Crystal, Symmetry, Case, Functional, Remark, Result
CdSnBr6, R3, -, LDA, -, directionally averaged hole effective mass (harmonic mean) 1.125 m₀
ordered RbTa0.5Nb0.5O3, "P4/mmm, no. 123", -, optB88-vdW, doubtful, directionally averaged hole effective mass (harmonic mean) 1.476 m₀
MoSSe, "P-6m2, no. 187", -1% axial strain in the [11-20] direction, PBE+D3(BJ), -, "directionally averaged hole effective mass (harmonic mean) 0.811 m₀; strain energy 1.271 meV per atom; σ (uniaxial, tension positive) -2.048 GPa"
ordered MoS1.5Se0.5, "P3m1, no. 156", "under uniaxial strain of +3.6% in the [1-100] direction, other dimensions fixed", LDA, -, "directionally averaged hole effective mass (harmonic mean) 0.675 m₀; strain energy 15.57 meV per atom; σ (uniaxial, tension positive) 7.585 GPa"
Y2Ba3O5F2, "I4/mmm, no. 139", -, PBEsol, -, directionally averaged hole effective mass (harmonic mean) 1.088 m₀
ordered MoS0.5Te1.5, "P3m1, no. 156", under biaxial strain of -2% in the (0001) plane, rev-vdW-DF2, doubtful, directionally averaged hole effective mass (harmonic mean) 0.698 m₀; strain energy 11.13 meV per atom
ordered Sn0.2Si0.8C, "P3m1, no. 156", -, PBEsol, -, directionally averaged hole effective mass (harmonic mean) 0.598 m₀; isotropic shear modulus μ (Hill approximation) 151.3 GPa; E_Hill 361.6 GPa; second-order elastic constant C11 424.3 GPa; second-order elastic constant C12 98.05 GPa
ordered Hf0.25Zr0.25Ti0.5O2, "C222, no. 21", under biaxial strain of -2% in the (100) plane, PBE, doubtful, directionally averaged hole effective mass (harmonic mean) 2.467 m₀
Al4As3P, P-43m, -, PBE, -, directionally averaged hole effective mass (harmonic mean) 0.255 m₀; isotropic shear modulus μ (Hill approximation) 41.58 GPa; E_Hill 104.4 GPa; second-order elastic constant C11 109.1 GPa; second-order elastic constant C12 51.96 GPa
CaZnTe2 (calcium zinc telluride), "R-3m, no. 166", -, PBE, -, directionally averaged hole effective mass (harmonic mean) 0.368 m₀
KCsTeCl6, "F-43m, no. 216", -, PBE, -, directionally averaged hole effective mass (harmonic mean) 2.395 m₀
ordered Ge2.5Si0.5N4, "I-4, no. 82", under biaxial strain of +2% in the (001) plane, WC, doubtful, directionally averaged hole effective mass (harmonic mean) 1.458 m₀